DFT results

Compound  Case  Theory  Remark  Result
amorphous indium gallium zinc oxide with an atomic ratio of In:Ga:Zn = 2:3:1  O atom (bonded to 2 In, 1 Ga and 1 Zn; 3.70 Å from the defect) at interstitial H (charge +1; as a hydroxyl; nearest metals Ga at 2.5 Å, In at 2.6 Å, In at 2.6 Å, In at 2.8 Å and Zn at 3.2 Å)  r2SCAN  not checked against measurements; a learned potential made the glass; includes a lasting rearrangement of the glass; without the cell's charged background, about 0.2 eV higher per unit of positive charge; with the core hole its sign may differ  initial-state O 1s binding energy relative to the average for oxygen in the defect-free film 0.35 eV; O 1s BE shift (initial state only, same atom, defective minus pristine) -0.06 eV
amorphous In-Ga-Zn oxide (In:Ga:Zn = 3:2:1)  O atom (bonded to 3 In and 1 Zn; 2.48 Å from the defect) at an O vacancy (charge +2; the missing O was bonded to 1 In, 1 Ga and 2 Zn; nearest metals Ga at 2.3 Å, Zn at 2.3 Å, Zn at 2.5 Å, In at 2.6 Å and Zn at 3.1 Å)  r2SCAN  not checked against measurements; a learned potential made the glass; without the cell's charged background, about 0.2 eV higher per unit of positive charge; with the core hole its sign may differ  initial-state O 1s binding energy relative to the average for oxygen in the defect-free film 0.20 eV; O 1s BE shift (initial state only, same atom, defective minus pristine) 0.48 eV
Ga₂O₃ in the amorphous state  O atom (bonded to 3 Ga; 3.13 Å from the defect) at interstitial H (charge +1; as a hydroxyl; nearest metals Ga at 2.4 Å, Ga at 2.4 Å, Ga at 2.8 Å, Ga at 3.0 Å and Ga at 3.3 Å)  r2SCAN  not checked against measurements; a learned potential made the glass; without the cell's charged background, about 0.2 eV higher per unit of positive charge; with the core hole its sign may differ  initial-state O 1s binding energy relative to the average for oxygen in the defect-free film 0.79 eV; O 1s BE shift (initial state only, same atom, defective minus pristine) 0.19 eV
amorphous gallium zinc oxide with an atomic Ga:Zn ratio of 1:1  O atom (neighbours Ga at 1.86 Å (which has 4 O), Ga at 1.88 Å (4 O), Ga at 1.99 Å (5 O)), defect-free, melt-quenched sample 6  r2SCAN  not checked against measurements; a learned potential made the glass  initial-state O 1s binding energy relative to the average for oxygen in the defect-free film 0.23 eV
amorphous indium gallium zinc oxide with an atomic ratio of In:Ga:Zn = 1:3:2  O atom (bonded to 1 In, 1 Ga and 1 Zn; 3.76 Å from the defect) at interstitial H (charge +1; as a hydroxyl; nearest metals Ga at 2.4 Å, Zn at 2.6 Å, In at 3.0 Å, Ga at 3.1 Å and Zn at 3.3 Å)  r2SCAN  not checked against measurements; a learned potential made the glass; without the cell's charged background, about 0.2 eV higher per unit of positive charge; with the core hole its sign may differ  initial-state O 1s binding energy relative to the average for oxygen in the defect-free film -0.15 eV; O 1s BE shift (initial state only, same atom, defective minus pristine) -0.06 eV
amorphous indium gallium oxide with an atomic In:Ga ratio of 2:1  O atom (bonded to 2 In and 1 Ga; to 4 In without the defect; 2.20 Å from the defect) at interstitial H (charge -1; as a hydroxyl; nearest metals In at 2.5 Å, Ga at 2.7 Å, In at 2.8 Å, In at 2.8 Å and Ga at 2.9 Å)  r2SCAN  not checked against measurements; a learned potential made the glass; it may ionize in a larger cell; metals trap two of the electrons, and in HSE06 such forms are almost never as stable as charge +1; includes a lasting rearrangement of the glass; without the cell's charged background, about 0.2 eV higher per unit of positive charge; with the core hole its sign may differ  initial-state O 1s binding energy relative to the average for oxygen in the defect-free film -0.23 eV; O 1s BE shift (initial state only, same atom, defective minus pristine) -0.42 eV
amorphous In-Ga-Zn oxide (In:Ga:Zn = 2:1:3)  O atom (bonded to 1 In and 2 Ga; 3.00 Å from the defect) at an O vacancy holding one H (charge -1; as H on metal; the missing O was bonded to 2 In and 1 Ga; nearest metals Ga at 2.0 Å, In at 2.4 Å, In at 2.4 Å, Zn at 3.1 Å and Ga at 3.1 Å)  r2SCAN  not checked against measurements; a learned potential made the glass; it may ionize in a larger cell; metals trap two of the electrons, and in HSE06 such forms are almost never as stable as charge +1; includes a lasting rearrangement of the glass; without the cell's charged background, about 0.2 eV higher per unit of positive charge; with the core hole its sign may differ  initial-state O 1s binding energy relative to the average for oxygen in the defect-free film 0.15 eV; O 1s BE shift (initial state only, same atom, defective minus pristine) 0.09 eV
amorphous indium gallium zinc oxide with an atomic ratio of In:Ga:Zn = 1:3:6  O atom (of a hydroxyl; neighbours Ga at 1.96 Å (which has 5 O), Zn at 2.00 Å (4 O); H at 0.976 Å; 0.98 Å from the defect) at interstitial H (charge +1; as a hydroxyl; nearest metals Ga at 2.4 Å, Zn at 2.6 Å, Zn at 2.6 Å, Ga at 2.8 Å and Zn at 3.1 Å)  r2SCAN  not checked against measurements; a learned potential made the glass; without the cell's charged background, about 0.2 eV higher per unit of positive charge; with the core hole its sign may differ  initial-state O 1s binding energy relative to the average for oxygen in the defect-free film 0.53 eV; O 1s BE shift (initial state only, same atom, defective minus pristine) 0.73 eV
amorphous indium gallium zinc oxide with an atomic ratio of In:Ga:Zn = 10:1:1  O atom (bonded to 3 In; 3.63 Å from the defect) at an O vacancy with one H 2.1 Å away (charge -1; as H on metal; the missing O was bonded to 3 In and 1 Zn; the metals nearest to the vacant site are In at 1.6 Å, In at 1.8 Å, Zn at 2.4 Å, In at 2.8 Å and In at 3.5 Å)  r2SCAN  not checked against measurements; a learned potential made the glass; it may ionize in a larger cell; metals trap two of the electrons, and in HSE06 such forms are almost never as stable as charge +1; without the cell's charged background, about 0.2 eV higher per unit of positive charge; with the core hole its sign may differ  initial-state O 1s binding energy relative to the average for oxygen in the defect-free film -0.64 eV; O 1s BE shift (initial state only, same atom, defective minus pristine) 0.03 eV
amorphous Ga-Zn oxide (Ga:Zn = 1:2)  O atom (bonded to 1 Ga and 2 Zn; 3.81 Å from the defect) at an O vacancy (charge +2; the missing O was bonded to 1 Ga and 2 Zn; nearest metals Zn at 1.8 Å, Ga at 1.9 Å, Zn at 2.2 Å, Ga at 3.1 Å and Zn at 3.4 Å)  r2SCAN  not checked against measurements; a learned potential made the glass; includes a lasting rearrangement of the glass; without the cell's charged background, about 0.2 eV higher per unit of positive charge; with the core hole its sign may differ  initial-state O 1s binding energy relative to the average for oxygen in the defect-free film -0.10 eV; O 1s BE shift (initial state only, same atom, defective minus pristine) -0.20 eV
amorphous indium zinc oxide with an atomic In:Zn ratio of 1:3  O atom (bonded to 1 In and 3 Zn; to 1 In and 4 Zn without the defect; 3.80 Å from the defect) at an O vacancy with one H 4.1 Å away (charge -1; as H on metal; the missing O was bonded to 1 In and 3 Zn; the metals nearest to the vacant site are In at 1.4 Å, Zn at 1.8 Å, Zn at 2.1 Å, Zn at 2.7 Å and Zn at 3.3 Å)  r2SCAN  not checked against measurements; a learned potential made the glass; it may ionize in a larger cell; metals trap two of the electrons, and in HSE06 such forms are almost never as stable as charge +1; without the cell's charged background, about 0.2 eV higher per unit of positive charge; with the core hole its sign may differ  initial-state O 1s binding energy relative to the average for oxygen in the defect-free film -0.21 eV; O 1s BE shift (initial state only, same atom, defective minus pristine) -0.13 eV
amorphous indium gallium zinc oxide with an atomic ratio of In:Ga:Zn = 1:4:1  O atom (bonded to 1 In and 2 Ga; 3.13 Å from the defect) at interstitial H (charge -1; as H on metal; nearest metals Ga at 1.8 Å, In at 1.9 Å, Ga at 2.8 Å, Ga at 3.0 Å and Zn at 3.2 Å)  r2SCAN  not checked against measurements; a learned potential made the glass; usually not the lowest form at this charge; without the cell's charged background, about 0.2 eV higher per unit of positive charge; with the core hole its sign may differ  initial-state O 1s binding energy relative to the average for oxygen in the defect-free film -0.56 eV; O 1s BE shift (initial state only, same atom, defective minus pristine) -0.04 eV
amorphous indium gallium oxide with an atomic In:Ga ratio of 1:1  O atom (bonded to 1 In and 2 Ga; 3.08 Å from the defect) at an O vacancy (charge 0; the missing O was bonded to 2 In and 2 Ga; nearest metals Ga at 1.3 Å, In at 1.9 Å, In at 2.2 Å, Ga at 2.6 Å and Ga at 3.6 Å)  r2SCAN  not checked against measurements; a learned potential made the glass; with the core hole its sign may differ  initial-state O 1s binding energy relative to the average for oxygen in the defect-free film 0.15 eV; O 1s BE shift (initial state only, same atom, defective minus pristine) -0.41 eV
a-InGaZnO₄ model prepared by cooling at 3 K/ps  O atom (bonded to 1 In, 1 Ga and 2 Zn; 3.72 Å from the defect) at interstitial H (charge -1; as H on metal; nearest metals Ga at 1.8 Å, In at 1.9 Å, Ga at 2.6 Å, In at 2.8 Å and Zn at 3.5 Å)  r2SCAN  not checked against measurements; a learned potential made the glass; usually not the lowest form at this charge; includes a lasting rearrangement of the glass; without the cell's charged background, about 0.2 eV higher per unit of positive charge; with the core hole its sign may differ  initial-state O 1s binding energy relative to the average for oxygen in the defect-free film -0.20 eV; O 1s BE shift (initial state only, same atom, defective minus pristine) -0.08 eV
amorphous In-Zn oxide (In:Zn = 1:2)  O atom (bonded to 2 In and 2 Zn; 2.71 Å from the defect) at an O vacancy holding one H (charge +1; as H on metal; the missing O was bonded to 4 Zn; nearest metals Zn at 1.9 Å, Zn at 1.9 Å, Zn at 2.0 Å, Zn at 2.5 Å and Zn at 3.5 Å)  r2SCAN  not checked against measurements; a learned potential made the glass; without the cell's charged background, about 0.2 eV higher per unit of positive charge; with the core hole its sign may differ  initial-state O 1s binding energy relative to the average for oxygen in the defect-free film 0.21 eV; O 1s BE shift (initial state only, same atom, defective minus pristine) 0.17 eV
amorphous indium gallium oxide with an atomic In:Ga ratio of 1:2  O atom (bonded to 3 Ga; 3.51 Å from the defect) at interstitial H (charge -1; as H on metal; nearest metals Ga at 1.5 Å, Ga at 2.5 Å, Ga at 3.0 Å, Ga at 3.1 Å and Ga at 3.3 Å)  r2SCAN  not checked against measurements; a learned potential made the glass; usually not the lowest form at this charge; without the cell's charged background, about 0.2 eV higher per unit of positive charge; with the core hole its sign may differ  initial-state O 1s binding energy relative to the average for oxygen in the defect-free film 0.86 eV; O 1s BE shift (initial state only, same atom, defective minus pristine) 0.10 eV
amorphous indium gallium zinc oxide with an atomic ratio of In:Ga:Zn = 2:1:1  O atom (neighbours Ga at 1.83 Å (which has 4 O), Zn at 1.90 Å (4 O), In at 2.18 Å (3 O); 2.27 Å from the defect) at an O vacancy holding one H (charge -1; as H on metal; the missing O was bonded to 1 In and 2 Ga; nearest metals Ga at 1.9 Å, Ga at 2.0 Å, In at 2.3 Å, In at 3.0 Å and Zn at 3.5 Å)  r2SCAN  not checked against measurements; a learned potential made the glass; it may ionize in a larger cell; metals trap two of the electrons, and in HSE06 such forms are almost never as stable as charge +1; without the cell's charged background, about 0.2 eV higher per unit of positive charge; with the core hole its sign may differ  initial-state O 1s binding energy relative to the average for oxygen in the defect-free film -0.10 eV; O 1s BE shift (initial state only, same atom, defective minus pristine) 0.35 eV
amorphous indium gallium zinc oxide with an atomic ratio of In:Ga:Zn = 1:2:1  O atom (bonded to 1 In and 2 Ga; 3.10 Å from the defect) at an O vacancy holding one H (charge -1; as H on metal; the missing O was bonded to 1 In, 1 Ga and 1 Zn; nearest metals In at 1.6 Å, Zn at 1.9 Å, Ga at 2.1 Å, Ga at 3.1 Å and Ga at 3.3 Å)  r2SCAN  not checked against measurements; a learned potential made the glass; it may ionize in a larger cell; metals trap two of the electrons, and in HSE06 such forms are almost never as stable as charge +1; includes a lasting rearrangement of the glass; without the cell's charged background, about 0.2 eV higher per unit of positive charge; with the core hole its sign may differ  initial-state O 1s binding energy relative to the average for oxygen in the defect-free film 0.14 eV; O 1s BE shift (initial state only, same atom, defective minus pristine) -0.43 eV
amorphous gallium zinc oxide with an atomic Ga:Zn ratio of 5:1  O atom (bonded to 2 Ga and 1 Zn; 3.21 Å from the defect) at an O vacancy (charge 0; the missing O was bonded to 3 Ga; nearest metals Ga at 1.5 Å, Ga at 1.6 Å, Ga at 2.8 Å, Ga at 3.1 Å and Ga at 3.7 Å)  r2SCAN  not checked against measurements; a learned potential made the glass; with the core hole its sign may differ  initial-state O 1s binding energy relative to the average for oxygen in the defect-free film 0.11 eV; O 1s BE shift (initial state only, same atom, defective minus pristine) -0.13 eV
amorphous indium zinc oxide with an atomic In:Zn ratio of 5:1  O atom (bonded to 4 In; 2.62 Å from the defect) at interstitial H (charge -1; as H on metal; nearest metals In at 1.9 Å, In at 2.0 Å, In at 2.8 Å, Zn at 3.0 Å and In at 3.2 Å)  r2SCAN  not checked against measurements; a learned potential made the glass; usually not the lowest form at this charge; includes a lasting rearrangement of the glass; without the cell's charged background, about 0.2 eV higher per unit of positive charge; with the core hole its sign may differ  initial-state O 1s binding energy relative to the average for oxygen in the defect-free film -0.02 eV; O 1s BE shift (initial state only, same atom, defective minus pristine) -0.15 eV
amorphous indium zinc oxide with an atomic In:Zn ratio of 1:1  O atom (bonded to 1 In and 2 Zn; 3.43 Å from the defect) at an O vacancy (charge +2; the missing O was bonded to 1 In and 3 Zn; nearest metals In at 1.9 Å, Zn at 2.2 Å, Zn at 2.6 Å, Zn at 3.0 Å and Zn at 3.3 Å)  r2SCAN  not checked against measurements; a learned potential made the glass; includes a lasting rearrangement of the glass; without the cell's charged background, about 0.2 eV higher per unit of positive charge; with the core hole its sign may differ  initial-state O 1s binding energy relative to the average for oxygen in the defect-free film -0.38 eV; O 1s BE shift (initial state only, same atom, defective minus pristine) 0.09 eV
amorphous indium gallium zinc oxide with an atomic ratio of In:Ga:Zn = 2:1:2  O atom (bonded to 1 In, 1 Ga and 1 Zn; 3.89 Å from the defect) at an O vacancy (charge 0; the missing O was bonded to 2 In and 2 Ga; nearest metals In at 1.9 Å, Ga at 2.1 Å, Ga at 2.2 Å, In at 2.4 Å and Zn at 2.9 Å)  r2SCAN  not checked against measurements; a learned potential made the glass; it may ionize in a larger cell; with the core hole its sign may differ  initial-state O 1s binding energy relative to the average for oxygen in the defect-free film 0.07 eV; O 1s BE shift (initial state only, same atom, defective minus pristine) 0.12 eV
amorphous indium gallium zinc oxide with an atomic ratio of In:Ga:Zn = 5:1:6  O atom (bonded to 1 In and 3 Zn; 3.02 Å from the defect) at an O vacancy holding one H (charge -1; as H on metal; the missing O was bonded to 2 In and 2 Zn; nearest metals Zn at 2.0 Å, In at 2.0 Å, Zn at 2.2 Å, In at 2.4 Å and Zn at 3.1 Å)  r2SCAN  not checked against measurements; a learned potential made the glass; it may ionize in a larger cell; metals trap two of the electrons, and in HSE06 such forms are almost never as stable as charge +1; without the cell's charged background, about 0.2 eV higher per unit of positive charge; with the core hole its sign may differ  initial-state O 1s binding energy relative to the average for oxygen in the defect-free film 0.25 eV; O 1s BE shift (initial state only, same atom, defective minus pristine) 0.06 eV
amorphous indium gallium oxide with an atomic In:Ga ratio of 3:1  O atom (bonded to 2 In and 1 Ga; 2.57 Å from the defect) (the lower in shift of 2 such) at interstitial H (charge +1; as a hydroxyl; nearest metals In at 2.7 Å, In at 2.7 Å, In at 2.8 Å, Ga at 3.1 Å and In at 3.5 Å)  r2SCAN  not checked against measurements; a learned potential made the glass; without the cell's charged background, about 0.2 eV higher per unit of positive charge; with the core hole its sign may differ  initial-state O 1s binding energy relative to the average for oxygen in the defect-free film 0.00 eV; O 1s BE shift (initial state only, same atom, defective minus pristine) 0.13 eV
amorphous indium gallium oxide with an atomic In:Ga ratio of 1:5  O atom (bonded to 1 In and 2 Ga; 3.87 Å from the defect) at an O vacancy with two H 4.0 and 5.8 Å away (charge +2; as one H on metal and a hydroxyl; the missing O was bonded to 3 Ga; the metals nearest to the vacant site are Ga at 2.1 Å, Ga at 2.2 Å, Ga at 2.6 Å, Ga at 2.8 Å and Ga at 3.0 Å)  r2SCAN  not checked against measurements; a learned potential made the glass; includes a lasting rearrangement of the glass; without the cell's charged background, about 0.2 eV higher per unit of positive charge; with the core hole its sign may differ  initial-state O 1s binding energy relative to the average for oxygen in the defect-free film 0.24 eV; O 1s BE shift (initial state only, same atom, defective minus pristine) -0.14 eV
amorphous indium zinc oxide with an atomic In:Zn ratio of 1:5  O atom (bonded to 4 Zn; 3.44 Å from the defect) at interstitial H (charge +1; as a hydroxyl; nearest metals Zn at 2.4 Å, Zn at 2.4 Å, Zn at 2.5 Å, Zn at 2.6 Å and Zn at 2.7 Å)  r2SCAN  not checked against measurements; a learned potential made the glass; includes a lasting rearrangement of the glass; without the cell's charged background, about 0.2 eV higher per unit of positive charge; with the core hole its sign may differ  initial-state O 1s binding energy relative to the average for oxygen in the defect-free film -0.04 eV; O 1s BE shift (initial state only, same atom, defective minus pristine) -0.13 eV
In₂O₃ in the amorphous state  O atom (bonded to 3 In; 2.00 Å from the defect) at interstitial H (charge -1; as a hydroxyl; nearest metals In at 2.6 Å, In at 2.7 Å, In at 2.9 Å, In at 3.2 Å and In at 3.2 Å)  r2SCAN  not checked against measurements; a learned potential made the glass; metals trap two of the electrons, and in HSE06 such forms are almost never as stable as charge +1; includes a lasting rearrangement of the glass; without the cell's charged background, about 0.2 eV higher per unit of positive charge; with the core hole its sign may differ  initial-state O 1s binding energy relative to the average for oxygen in the defect-free film -0.12 eV; O 1s BE shift (initial state only, same atom, defective minus pristine) 0.40 eV
amorphous indium gallium zinc oxide with an atomic ratio of In:Ga:Zn = 1:1:2  O atom (neighbours Ga at 1.84 Å (which has 4 O), Zn at 1.95 Å (4 O), In at 2.04 Å (5 O); 2.58 Å from the defect) at interstitial H (charge -1; as H on metal; nearest metals Zn at 1.7 Å, Ga at 1.7 Å, Zn at 2.6 Å, Ga at 3.2 Å and In at 3.3 Å)  r2SCAN  not checked against measurements; a learned potential made the glass; usually not the lowest form at this charge; includes a lasting rearrangement of the glass; without the cell's charged background, about 0.2 eV higher per unit of positive charge; with the core hole its sign may differ  initial-state O 1s binding energy relative to the average for oxygen in the defect-free film -1.02 eV; O 1s BE shift (initial state only, same atom, defective minus pristine) -0.88 eV
amorphous indium gallium zinc oxide with an atomic ratio of In:Ga:Zn = 4:1:1  O atom (bonded to 2 In and 1 Zn; 3.14 Å from the defect) at an O vacancy holding two H (charge 0; as two H on metals; the missing O was bonded to 3 In and 1 Zn; nearest metals In at 2.2 Å, Zn at 2.2 Å, In at 2.3 Å, In at 2.5 Å and Ga at 3.2 Å)  r2SCAN  not checked against measurements; a learned potential made the glass; with the core hole its sign may differ  initial-state O 1s binding energy relative to the average for oxygen in the defect-free film -0.64 eV; O 1s BE shift (initial state only, same atom, defective minus pristine) 0.12 eV
amorphous In-Ga-Zn oxide (In:Ga:Zn = 1:1:4)  O atom (bonded to 1 In, 1 Ga and 2 Zn; 3.63 Å from the defect) at interstitial H (charge -1; as a hydroxyl; nearest metals Zn at 2.4 Å, Ga at 2.6 Å, Zn at 2.6 Å, Ga at 2.7 Å and Zn at 2.8 Å)  r2SCAN  not checked against measurements; a learned potential made the glass; the structure isn't a minimum in HSE06; it may ionize in a larger cell; metals trap two of the electrons, and in HSE06 such forms are almost never as stable as charge +1; includes a lasting rearrangement of the glass; without the cell's charged background, about 0.2 eV higher per unit of positive charge; with the core hole its sign may differ  initial-state O 1s binding energy relative to the average for oxygen in the defect-free film 0.44 eV; O 1s BE shift (initial state only, same atom, defective minus pristine) -0.05 eV
amorphous gallium zinc oxide with an atomic Ga:Zn ratio of 2:1  O atom (bonded to 3 Ga; 3.68 Å from the defect) at interstitial H (charge -1; as a hydroxyl; nearest metals Ga at 2.4 Å, Zn at 2.4 Å, Zn at 2.5 Å, Ga at 3.0 Å and Ga at 3.4 Å)  r2SCAN  not checked against measurements; a learned potential made the glass; metals trap two of the electrons; includes a lasting rearrangement of the glass; without the cell's charged background, about 0.2 eV higher per unit of positive charge; with the core hole its sign may differ  initial-state O 1s binding energy relative to the average for oxygen in the defect-free film -0.58 eV; O 1s BE shift (initial state only, same atom, defective minus pristine) 0.11 eV